Simulation summary

a-SiO2 with a surface OH coverage of 4.1 per nm², H2 adsorbed on a full inhibitor layer of HCOOH (bound by HCOOH + OH* → CHO2* + H2O; 4.1 per nm²), supercell area of 1.45 nm² by transition-state theory on optB88-vdW//r2SCAN+rVV10 (remark: r2SCAN+rVV10 missed its lab check on layers' densities and losses; one patch of a glass that a learned potential made; the slab has a lower form) -> Arrhenius E_des for intact molecular desorption at 250 °C 0.04 eV, log10 of the molecular desorption rate constant in s⁻¹ at 150 °C 12.2, log10 of the molecular desorption rate constant in s⁻¹ at 250 °C 12.3, log10 of the molecular desorption rate constant in s⁻¹ at 350 °C 12.4, log10 of the molecular desorption rate constant in s⁻¹ at 450 °C 12.4
bare Ru(0001), MoO2Cl2 adsorbed on a full inhibitor layer of acetic acid (bound by AcOH → C2H3O2* + ½ H2; 7.6 per nm²), 1.57 nm² cell by transition-state theory on r2SCAN+rVV10 (remark: not checked against measurements; the adsorbed precursor is ionized, so this holds only at about one per cell; with estimated vibrations) -> Arrhenius E_des for intact molecular desorption at 400 °C 0.57 eV, log10 A (s⁻¹), molecular desorption, 400 °C 16.4, log10 of the molecular desorption rate constant in s⁻¹ at 250 °C 10.9, log10 of the molecular desorption rate constant in s⁻¹ at 400 °C 12.2, log10 of the molecular desorption rate constant in s⁻¹ at 550 °C 12.9
amorphous WO3 with 4.1 OH/nm² (model of the native oxide on W), tris(acetylacetonato)ruthenium adsorbed, supercell area of 1.46 nm² by transition-state theory on rev-vdW-DF2//r2SCAN+rVV10 (remark: not checked against measurements; one patch of a glass that a learned potential made) -> Arrhenius E_des for intact molecular desorption at 250 °C 1.23 eV, log10 of the molecular desorption rate constant in s⁻¹ at 150 °C 5.2, log10 of the molecular desorption rate constant in s⁻¹ at 250 °C 8.0, log10 of the molecular desorption rate constant in s⁻¹ at 350 °C 9.9, log10 of the molecular desorption rate constant in s⁻¹ at 450 °C 11.3
bare Cu(111) slab, HfCl4 adsorbed on a full inhibitor layer of acetic acid (bound by AcOH → C2H3O2* + ½ H2; 6.7 per nm²), supercell area of 1.48 nm² by transition-state theory on r2SCAN+rVV10 (remark: not checked against measurements; the inhibitors move aside, over an unknown barrier; with estimated vibrations) -> Arrhenius E_des for intact molecular desorption at 250 °C 0.94 eV, log10 A (s⁻¹), molecular desorption, 250 °C 16.0, log10 of the molecular desorption rate constant in s⁻¹ at 150 °C 4.7, log10 of the molecular desorption rate constant in s⁻¹ at 250 °C 6.9, log10 of the molecular desorption rate constant in s⁻¹ at 350 °C 8.3
bare (100) face of TiN, CF3C2H4SH adsorbed, supercell area of 1.16 nm² by transition-state theory on rev-vdW-DF2//r2SCAN+rVV10 (remark: not checked against measurements) -> Arrhenius E_des for intact molecular desorption at 250 °C 0.72 eV, log10 of the molecular desorption rate constant in s⁻¹ at 150 °C 9.1, log10 of the molecular desorption rate constant in s⁻¹ at 250 °C 10.8, log10 of the molecular desorption rate constant in s⁻¹ at 350 °C 11.9, log10 of the molecular desorption rate constant in s⁻¹ at 450 °C 12.7
a-HfO2 with a surface OH coverage of 6.7 per nm², HfI4 adsorbed on a full inhibitor layer of butylphosphonic acid (bound by BuPO3H2 + OH* → PC4H10O3* + H2O; 3.3 per nm²), supercell area of 1.19 nm² by transition-state theory on r2SCAN+rVV10 (remark: not checked against measurements; one patch of a glass that a learned potential made; with estimated vibrations) -> Arrhenius E_des for intact molecular desorption at 250 °C 0.50 eV, log10 A (s⁻¹), molecular desorption, 250 °C 17.8, log10 of the molecular desorption rate constant in s⁻¹ at 150 °C 11.8, log10 of the molecular desorption rate constant in s⁻¹ at 250 °C 13.0
a-Al2O3 with a surface OH coverage of 7.2 per nm², WCl5 adsorbed on a full inhibitor layer of bis(dimethylamino)dimethylsilane (bound by SiMe2(NMe2)2 + H* → SiC4H12N* + C2H7N; 1.8 per nm²), less one molecule per cell,, supercell area of 1.11 nm² by transition-state theory on HSE06-D3(BJ)//r2SCAN+rVV10 (remark: not checked against measurements; one patch of a glass that a learned potential made; the slab has a lower form; with estimated vibrations) -> Arrhenius E_des for intact molecular desorption at 400 °C 1.94 eV, log10 of the molecular desorption rate constant in s⁻¹ at 250 °C -0.6, log10 of the molecular desorption rate constant in s⁻¹ at 400 °C 3.6, log10 of the molecular desorption rate constant in s⁻¹ at 550 °C 6.2
bare W(110) slab, MoCl5 adsorbed on a full inhibitor layer of diethyl sulfide (bound by Et2S → C2H5S* + C2H5*; 2.7 per nm²), less one molecule per cell,, supercell area of 1.48 nm² by transition-state theory on r2SCAN+rVV10 (remark: not checked against measurements; the inhibitors move aside, over an unknown barrier; with estimated vibrations) -> Arrhenius E_des for intact molecular desorption at 400 °C 5.89 eV, log10 A (s⁻¹), molecular desorption, 400 °C 17.7, log10 of the molecular desorption rate constant in s⁻¹ at 250 °C -39.1, log10 of the molecular desorption rate constant in s⁻¹ at 400 °C -26.4, log10 of the molecular desorption rate constant in s⁻¹ at 550 °C -18.4